DFT results

compound; functional; remark; 0 K thermochemical threshold energy [eV]
the gas-phase dissociative electron attachment e⁻ + TiClBr2 → TiBr2⁻ + Cl; r2SCAN-D4//ωB97X-D3(BJ); "not checked against measurements; a ground state's spin is unsure"; 3.12